First-principles data

Calculations on triclinic InZn<sub>3</sub>AgSe<sub>5</sub> (space group P1) with MACE-MPA-0 (machine-learned potential) yield a Voigt–Reuss–Hill shear modulus of 18.41 GPa, a modulus of elasticity (Hill average) of 49.16 GPa, a ν<sub>H</sub> of 0.335, a v<sub>L</sub> (polycrystal) of 3.763 km/s, a transverse elastic wave velocity in the polycrystal of 1.874 km/s and a Debye temperature Θ<sub>D</sub> from the average sound velocity of 211.9 K.
With DFT-r2SCAN, we obtain for rhombohedral BiLaMg<sub>2</sub>O<sub>6</sub> (space group R-3) (remark: without LO-TO splitting) a highest-frequency Γ mode without LO–TO splitting of 634 cm⁻¹.
Calculations on orthorhombic AlGa<sub>3</sub>PAs<sub>3</sub> (space group Amm2) (+0.75% biaxial strain parallel to (001)) with DFT-HSE06 (remark: without LO-TO splitting) yield a highest-frequency Γ mode without LO–TO splitting of 377 cm⁻¹.
Calculations on cubic Zn<sub>2</sub>CuPd (space group Fm-3m) with GAM (remark: without LO-TO splitting) yield a highest-frequency Γ mode without LO–TO splitting of 206 cm⁻¹.
With Stillinger-Weber (force field), we obtain for Hg3Cd2Se5 (space group R3m) a wavenumber of the lowest-lying optical phonon at the Brillouin zone centre (negative if imaginary) of 29.51 cm⁻¹.
With AM05, we obtain for tetragonal ZnTi<sub>4</sub> (space group I4/mmm) (-1.2% biaxial strain parallel to (100)) a density of electronic states g(E) within roughly 0.2 eV on either side of the Fermi level of 1.150 states/eV per atom, a strain energy E<sub>s</sub> of 2.742 meV atom⁻¹ and a mean in-plane stress σ<sub>∥</sub> (positive = tensile) of -2.422 GPa.
Calculations on zinc-blende mercuric telluride with DFT-r2SCAN (remark: doubtful: two programs disagree under PBEsol) yield a lattice thermal conductivity at 300 K, averaged over x, y and z of 1.270 W/m·K and an orientation-averaged phonon thermal conductivity at 300 K for isotopically pure material of 1.272 W/m·K. In experiments on it, the thermal conductivity is 2 W/(m K) (sphalerite, 300 K).
With r2SCANh, we obtain for monoclinic SrBa<sub>3</sub>I<sub>4</sub>Br<sub>4</sub> (space group Pm) (remark: doubtful: it includes the strain energy of another functional's geometry) a BaIBr–SrIBr mixing energy (Pnma endmembers as reference) of 3.515 meV atom⁻¹.